First-principles data

Within r²SCAN+rVV10, the reaction C6H6N* + H2 → aniline + H* at a full inhibitor layer of aniline (bound by aniline + OH* → C6H6N* + H2O; 2.7 per nm²) on a-MoO3 with 4.1 OH/nm² (Mo native oxide model) (1.46 nm² supercell) (remark: a structure isn't fully relaxed; one patch of a glass that a learned potential made) is found to have a H–N separation at the saddle point for the bond that forms of 1.39 Å, a H–Mo separation at the saddle point for the bond that forms of 2.04 Å, a H-H distance at the transition state, for a bond that the reaction breaks of 0.94 Å, a N–Mo separation at the saddle point for the bond that breaks of 2.22 Å, a TS imaginary frequency (lower bound) of 1173 1/cm and a zero-point vibrational energy (ZPVE) correction to the transition-state energy vs separated reactants of 0.11 eV.
Within r²SCAN+rVV10, the reaction MoF6 → MoF5* + F* on m-HfO2(-111) with surface hydroxyls present as bridging OH (2.3 nm⁻²) and terminal OH (2.3 nm⁻²) (1.31 nm² supercell) (remark: this method missed its lab check on barriers; a higher saddle may lie on the way; an unconfirmed saddle; other bonds change too) is found to have a ΔETS (vs. separated reactants) of -1.75 eV.
Within transition-state theory on r²SCAN+rVV10, the reaction Ge-H* + Si2H6 → Ge-SiH3* + SiH4 on Ge(100)-(2×1) with H-Ge-Ge-H surface dimers (one H per dimer atom) (1.28 nm² supercell, gas pressure 10 Pa) (remark: this method missed its lab check on sticking probabilities; other bonds change too; with estimated vibrations) is found to have a log10 of net reaction events per site per second at 150 °C, disregarding competing reactions of -18.7, a log10 of net reaction events per site per second at 250 °C, disregarding competing reactions of -14.7, a log10 of net reaction events per site per second at 350 °C, disregarding competing reactions of -12.0 and a log10 of net reaction events per site per second at 450 °C, disregarding competing reactions of -10.1.
Within optB88-vdW//r²SCAN+rVV10, trimethylgallium adsorbed on a full inhibitor layer of aniline (bound by aniline → C6H6N* + ½ H2; 4.5 per nm²) on TiN (100), bare (1.78 nm² supercell) (remark: not checked against measurements) is found to have a molecular adsorption energy (negative if bound) of -0.55 eV.
The reaction Ru(EtCp)* + H2 → RuH* + EtCpH on AlN(0001), with NH2 on three in four of the top Al atoms and NH3 on the rest, carrying the product of N-H* + Ru(EtCp)(dmpd) → N-Ru(EtCp)* + Hdmpd (1.00 nm² supercell, gas pressure 10 Pa) was studied in transition-state theory on r²SCAN+rVV10 (remark: not checked against measurements; a structure isn't fully relaxed; the polar slab has an unscreened field; the precursor's own reaction is doubtful), where its kB T² d ln k_des/dT for the gaseous product at 250 °C equals 2.20 eV, its log10 of the frequency factor for desorption of the gaseous product in s⁻¹ at 250 °C equals 18.5 and its log10 k in s⁻¹ for the product desorption step at 250 °C equals -2.7.
HfCl4 adsorbed on a full inhibitor layer of butanethiol (bound by BuSH → C4H9S* + ½ H2; 6.1 per nm²), less one molecule per cell, on bare W(110) surface (1.48 nm² supercell) was studied in rev-vdW-DF2//r²SCAN+rVV10 (remark: not checked against measurements; the reference layer relaxed to a lower form), where its molecular adsorption energy (negative if bound) equals -0.37 eV.
Bis(ethylbenzene)molybdenum adsorbed on bare Co(0001) (1.47 nm² cell) was studied in optB88-vdW//r²SCAN+rVV10 (remark: not checked against measurements; a structure isn't fully relaxed; the adsorbed molecule has a nearly broken bond), where its molecular adsorption energy (negative if bound) equals -1.77 eV.
The reaction MoO2Cl2 → MoOCl2* + O* at a full inhibitor layer of (dimethylamino)trimethylsilane (bound by SiMe3(NMe2) → SiC5H14N* + ½ H2; 2.0 per nm²) on bare Rh(111) surface (0.99 nm² supercell) was studied in r²SCAN+rVV10 (remark: r2SCAN+rVV10's magnetism here may be an artefact; the inhibitors move aside, over an unknown barrier), where its reacting Mo···O separation at the transition state equals 2.86 Å and its reacting O···Rh separation at the transition state equals 1.97 Å.
Within transition-state theory on HSE06-D3(BJ)//r²SCAN+rVV10, tetrakis(dimethylamido)hafnium adsorbed on (0001) surface of β-Si3N4 bearing 6.0 chlorine atoms and 6.0 NH groups per square nanometer (1.50 nm² supercell) (remark: not checked against measurements) is found to have a log10 of the molecular desorption rate constant in s⁻¹ at 150 °C of 12.2.
Within transition-state theory on rev-vdW-DF2//r²SCAN+rVV10, MoCl5 adsorbed on a full inhibitor layer of butanethiol (bound by BuSH → C4H9S* + ½ H2; 6.5 per nm²), less one molecule per cell, on NiAl (110), bare (0.92 nm² supercell) (remark: not checked against measurements; each molecule is taken to wait as the bound ion; the adsorbed precursor is ionized, so this holds only at about one per cell; the reference layer relaxed to a lower form; with estimated vibrations) is found to have an Arrhenius activation energy for molecular desorption (400 °C) of 1.18 eV, a log10 of the molecular desorption rate constant in s⁻¹ at 250 °C of 5.5, a log10 of the molecular desorption rate constant in s⁻¹ at 400 °C of 8.0 and a log10 of the molecular desorption rate constant in s⁻¹ at 550 °C of 9.6.
MoO2Cl2 adsorbed on a full inhibitor layer of phenylphosphonic acid (bound by PhPO3H2 + OH* → PC6H6O3* + H2O; 3.4 per nm²), less one molecule per cell, on amorphous SiO2 with 4.1 OH per nm² (1.45 nm² cell) was studied in transition-state theory on ωB97M-V//r²SCAN+rVV10 (remark: not checked against measurements; one patch of a glass that a learned potential made; the slab has a lower form; with estimated vibrations), where its Arrhenius activation energy for molecular desorption (400 °C) equals 1.46 eV, its log10 of the molecular desorption rate constant in s⁻¹ at 250 °C equals 4.0, its log10 of the molecular desorption rate constant in s⁻¹ at 400 °C equals 7.1 and its log10 of the molecular desorption rate constant in s⁻¹ at 550 °C equals 9.1.
The reaction [C5H14NSi]* + Ru(dmpd)2 → dmpd* + [C5H14NSi]Ru(dmpd)* (Ru(dmpd)2 = bis(2,4-dimethylpentadienyl)ruthenium) at a full inhibitor layer of (dimethylamino)trimethylsilane (bound by SiMe3(NMe2) → SiC5H14N* + ½ H2; 1.9 per nm²) on bare Ru(0001) surface (1.57 nm² supercell, gas pressure 10 Pa) was studied in transition-state theory on r²SCAN+rVV10 (remark: not checked against measurements; from a constrained structure, not a true saddle; with estimated vibrations), where its log10(k/s⁻¹) from the adsorbed state at 250 °C equals -22.2.
H2 adsorbed on Cu2O(100) with 5.6 bridging OH per nm² (a model of copper's native oxide), carrying the product of CoCp(CO)2 → C7H4CoO2* + H* (by C-H scission) (1.43 nm² supercell) was studied in HSE06-D3(BJ)//r²SCAN+rVV10 (remark: not checked against measurements; the precursor's own reaction is doubtful), where its molecular adsorption energy (negative if bound) equals -0.13 eV.
The reaction Ru(acac)2(CO)2 → RuC12H14O6* (in which the surface's Si-Si bond parts; Ru(acac)2(CO)2 = bis(acetylacetonato)dicarbonylruthenium) on Si(100)-(2×1) with H-Si-Si-H surface dimers (one H per dimer atom) (2.36 nm² supercell) was studied in r²SCAN+rVV10 (remark: this method missed its lab check on barriers), where its barrier height measured from the adsorbed state equals 2.30 eV and its ΔETS (vs. separated reactants) equals 1.73 eV.
Bis(cyclopentadienyl)ruthenium adsorbed on bare Ir(111) surface (1.02 nm² supercell) was studied in transition-state theory on rev-vdW-DF2//r²SCAN+rVV10 (remark: this method missed its lab check on desorption; crowded by its periodic images; the adsorbed molecule has a nearly broken bond), where its Arrhenius activation energy for molecular desorption (250 °C) equals 2.02 eV, its log10 of the molecular desorption rate constant in s⁻¹ at 150 °C equals -5.8, its log10 of the molecular desorption rate constant in s⁻¹ at 250 °C equals -1.2, its log10 of the molecular desorption rate constant in s⁻¹ at 350 °C equals 1.9 and its log10 of the molecular desorption rate constant in s⁻¹ at 450 °C equals 4.1.
The reaction [C6H6N]* + Si2Cl6 → Cl* + [C6H6N]Si(SiCl3)Cl2 at a full inhibitor layer of aniline (bound by aniline → C6H6N* + ½ H2; 5.4 per nm²), less one molecule per cell, on bare Cu(111) surface (1.48 nm² supercell) was studied in r²SCAN+rVV10 (remark: not checked against measurements; a higher saddle may lie on the way; a lower path may exist; from a constrained structure, not a true saddle; the top may be a constrained point on the way into the layer), where its ΔETS (vs. separated reactants) equals 2.27 eV.